We ran PBEsol on orthorhombic lanthanum borate (Pnma, No. 62) and found that its E_f is -3.15 eV per atom.